Computed values

A Hᵢ center in CuHg₂Be₂GaTe₆ (P222₁, No. 17) was studied in r2SCAN+rVV10, against HSE06's band edges, where its ionisation energy of the defect's deepest level with respect to the closer band edge equals 0.70 eV, its donor level below the CBM equals 0.78 eV, its acceptor charge transition level referenced to the VBM equals 0.70 eV and its H⁺ interstitial formation energy at the valence band edge equals 1.21 eV.
Within r2SCAN, against HSE06's band edges, a Na_{Ca} center in Ca₃Sn₂O₇ (Cmc2₁, No. 36) is found to have an ionisation energy of the defect's deepest level with respect to the closer band edge of 1.22 eV, an acceptor charge transition level referenced to the VBM of 1.22 eV, a classical energy barrier to non-radiative capture at the defect of 0.91 eV and a peak position of the acceptor luminescence band of 2.06 eV.